{"compound": "Σ9 (114)[1-10] symmetric tilt grain boundary in bcc W", "system": "0 K tensile test along the boundary normal without Poisson contraction, 34-site bicrystal, smallest width 4.5 Å, boundary separation 13 Å, cutoff energy 450 eV, strain referenced to the pristine bicrystal length, tensile positive", "method": "r²SCAN", "normal stress at 0% elongation [GPa]": 0.0, "normal stress at 3% elongation [GPa]": 11.7, "normal stress at 6% elongation [GPa]": 21.3, "normal stress at 9% elongation [GPa]": 28.8, "normal stress at 12% elongation [GPa]": 33.5, "normal stress at 13.5% elongation [GPa]": 34.2}